Calculations on the dissociation of adsorbed C2H4 into adsorbed CH2CH and H on the Al/Sc-terminated Al3Sc(111) surface with rev-vdW-DF2 yield a TS C···H distance (bond cleavage) of 1.74 Å, an absolute value of the transition-state imaginary frequency, frozen slab of 898 cm^-1, a net Bader charge of the adsorbate at the transition state of -1.89 e and a ZPE difference between transition state and initial state of -0.16 eV.
Calculations on Ge-doped t-ZrO2 (P42/nmc) with 6.25% cation substitution and 1.56% of O sites vacant, the vacancies left uncompensated (cell and ions relaxed to zero stress, single Zr30Ge2O63 SQS cell) with DFT-LDA (remark: the same calculation in r2SCAN+rVV10 missed its lab check) yield a direction-averaged clamped-strain static permittivity of 36.3, a lowest principal low-frequency permittivity at constant strain, electronic plus ionic of 22.5, a middle principal static relative permittivity at fixed strain of 42.5 and a largest principal low-frequency dielectric constant, clamped (fixed strain) of 43.7.
Calculations on the etch step (*O)SiF3 + H2O(g) → *OH + SiF3(OH)(g) (H2O breaking the last Si-O back bond; once the site has reacted with 2 HF) on OH-terminated a-SiO2, 4.1 OH/nm² (Si site, starting bonds (Å): F 1.56, F 1.57, F 1.57, O 1.60, cell 1.45 nm²) with r²SCAN+rVV10 (remark: one patch of a glass that a learned potential made; one site of one small amorphous model; the surface is metastable, as it has a lower form) yield a ZPVE correction to the activation barrier from the adsorbed state of -0.14 eV, a zero-point correction to the apparent activation barrier, measured from the separated reactants of 0.00 eV, a zero-point energy change upon adsorption prior to reaction of 0.14 eV and a zero-point energy correction to the reaction energy, from separated reactants to separated products of 0.05 eV.
Calculations on an isolated Mo⁰–Os⁰ atom pair (most stable electronic state found, E = 0 for the dissociated atoms) with scalar-relativistic PBE0 (remark: not checked against measurements; lacks spin-orbit coupling, which matters here) yield a V(r = 1.1 Å) of 134.7 eV, a V(r = 1.2 Å) of 79.85 eV, a V(r = 1.3 Å) of 45.89 eV, a V(r = 1.4 Å) of 25.12 eV, a V(r = 1.5 Å) of 12.59 eV and a V(r = 1.6 Å) of 5.220 eV.